Computed values

DFT (r2SCAN) gives Zr4TiZn (P4/mmm) a ΔH_f of -0.1 eV/atom.